Computed values

GaAlIn3BAs6 [Cm] was studied in r²SCAN+D3(BJ) (remark: doubtful: the gap is so narrow that the bands may be inverted), where its mean electron effective mass equals 0.07 electron masses. Within PBEsol+D3, cubic NaSrSb [F-43m] is found to have a mean electron effective mass of 0.18 electron masses. Within GGA-PBEsol, rhombohedral CsB₂NbO₆ [R-3m] (remark: doubtful) is found to have a mean electron effective mass of 1.06 electron masses. Within TASK, orthorhombic TiSi₃C₄ [Amm2] (remark: doubtful) is found to have a mean electron effective mass of 0.58 electron masses. triclinic Cs₂RbK₃TeS₂Se₃ [P1] was studied in GGA-PBEsol, where its mean electron effective mass equals 0.39 electron masses. monoclinic YCuSnSeS₂ [Cc] was studied in GGA-PBEsol, where its mean electron effective mass equals 0.69 electron masses. Within LDA, triclinic Na₂AlGaS₃Te [P1] is found to have a mean electron effective mass of 0.25 electron masses. Within HSE06, trigonal CdP₂O₆ [P-31m] is found to have a mean electron effective mass of 0.38 electron masses. Within TM, hexagonal Sr₃Ca₃As₄P₂ [P-62m] (remark: doubtful: the gap is so narrow that the bands may be inverted) is found to have a mean electron effective mass of 0.22 electron masses. Within GGA-PBEsol, tetragonal Ge₂ClF₅ [I4mm] is found to have a mean electron effective mass of 0.51 electron masses. PbSn4SeTe4 [I4mm] was studied in optB88-vdW, where its mean electron effective mass equals 0.31 electron masses. Within PBEsol+D3, hexagonal KGeSb [P6₃mc] (remark: doubtful) is found to have a mean electron effective mass of 0.24 electron masses. Within r²SCAN, hexagonal NaAcTe₂ [P6₃/mmc] is found to have a mean electron effective mass of 0.49 electron masses. Within r²SCAN+rVV10+SOC, Rb2LiTlI4 [P2/m] is found to have a mean electron effective mass of 0.58 electron masses. Within MGGAC, SrVNO2 [P4mm] (remark: doubtful) is found to have a mean electron effective mass of 0.68 electron masses. rhombohedral CsTlBr₂ [R-3m] was studied in r²SCAN, where its mean electron effective mass equals 0.47 electron masses. ZrSn3S4Se4 [P3m1] was studied in LDA, where its mean electron effective mass equals 0.62 electron masses. Within HSE06, La2YScO6 [R3] (remark: doubtful) is found to have a mean electron effective mass of 0.66 electron masses. Within GGA-PBEsol, B1 SrO (external pressure of 16 GPa) is found to have a mean electron effective mass of 0.46 electron masses. In experiments on SrO (Fm-3m) at ambient pressure, the electron mass is 0.77 m_e (polaron, Hall mobility). Within SG4, RbYTe2 [P-3m1] is found to have a mean electron effective mass of 0.49 electron masses. CuHg2InSe4 [I-4] was studied in HSE06, where its mean electron effective mass equals 0.03 electron masses. monoclinic CuBSSe [Cc] was studied in TASK, where its mean electron effective mass equals 0.42 electron masses. Within GGA-PBEsol, cubic Ba₂MgSeO₆ [Fm-3m] is found to have a mean electron effective mass of 0.29 electron masses. Within r²SCAN, Ag2LiInBr2Cl4 [P1] is found to have a mean electron effective mass of 0.44 electron masses. Ga2AsPSe6Te2 [P1] was studied in LDA, where its mean electron effective mass equals 0.84 electron masses. Within EV93, Rb2SeCl4Br2 [I4/mmm] is found to have a mean electron effective mass of 0.57 electron masses. Within r²SCAN+rVV10, monoclinic Mo₃TeS₂Se₃ [Cm] (remark: doubtful) is found to have a mean electron effective mass of 0.62 electron masses. tetragonal CaZnO₂ [P-4m2] was studied in LDA, where its mean electron effective mass equals 0.27 electron masses. monoclinic NaIn₂I₂Cl [C2/c] was studied in r²SCAN (remark: doubtful), where its mean electron effective mass equals 0.41 electron masses. PbZrP2O8 [P-3m1] was studied in LDA (remark: doubtful), where its mean electron effective mass equals 1.01 electron masses. monoclinic Ag₂SCl₆ [C2/m] was studied in HISS, where its mean electron effective mass equals 0.80 electron masses. Within r²SCAN, rhombohedral MgCdZn₂O₄ [R3m] is found to have a mean electron effective mass of 0.22 electron masses.